With HSE12+SOC, we obtain for Ag2HgSiS2Te2 [Fmm2, orthorhombic] a calculated energy gap of 1.08 eV. With DFT-PBEsol, we obtain for Y3Au2Ge [P4/mmm, tetragonal] a formation energy per atom of -0.82 eV/atom. With DFT (LDA), we obtain for GaSb (P = 2 GPa) a volume of 26.7 Å3/atom. With N12, we obtain for Li2AlIrO4 [P2/m] (remark: without LO-TO splitting) a highest-frequency Γ mode without LO–TO splitting of 620 cm^-1. With DFT (r2SCAN), we obtain for V2CSn MAX phase a lowest optical-branch frequency at the BZ center (negative for an imaginary mode) of 74.68 cm^-1. With PET-OMat-S (machine-learned potential), we obtain for AlMo7 [P4/mmm, tetragonal] a modulus of rigidity (Hill average) of 78.17 GPa, a Hill-averaged Young's modulus of 209.5 GPa, a c11 of 327.9 GPa, a c12 of 165.0 GPa, a c13 of 166.8 GPa and a c33 of 311.4 GPa. Calculations on Ba4ZnCd [Cmmm, orthorhombic] with AM05 (remark: doubtful: it includes the strain energy of another functional's geometry) yield a formation energy per atom of -0.14 eV/atom. Calculations on Rh5Ni [P4/mmm, tetragonal] (under uniaxial strain of +1% in the [001] direction) with DFT (r2SCAN) yield a unit-cell edge length a of 2.670 Å, a lattice constant c of 11.15 Å, a crystallographic density Dx of 11.97 g cm⁻³, an average distance from each atom to its closest neighbor of 2.618 Å, a min. Ni–1NN distance of 2.565 Å and a first-shell Ni bond distance (max.) of 2.670 Å. Calculations on Cs2ZnSiTe4 [I-42m, tetragonal] with DFT-PBEsol (remark: without LO-TO splitting) yield a highest-frequency Γ mode without LO–TO splitting of 349 cm^-1. Calculations on Ca2PtO4 [Pbam, orthorhombic] with vdW-DF-cx (remark: without LO-TO splitting) yield a highest-frequency Γ mode without LO–TO splitting of 583 cm^-1. Calculations on W2Ge3 [I4/mmm, tetragonal] with DFT-PBEsol yield a ρλ along the c-axis of 16.54 10⁻¹⁶ Ω m². Calculations on HfZrTa2V4Ge4 [I4mm, tetragonal] with HISS yield a volume of 15.6 Å3/atom.